Simulation summary

Calculations on Pb2Sn2CdTe5 (space group No. 156) with LDA (remark: doubtful) yield an electron effective mass of 0.17 m_0.
With N12, we obtain for BiPS2I2 (space group Pm) an electron effective mass of 0.32 m_0.
With r2SCAN+D3(BJ), we obtain for Ta2HfSi3C6 (space group P3m1) a heat of formation of -0.10 eV atom⁻¹.
With OFR2, we obtain for Co3Si (space group Pm-3m) a heat of formation of -0.24 eV atom⁻¹.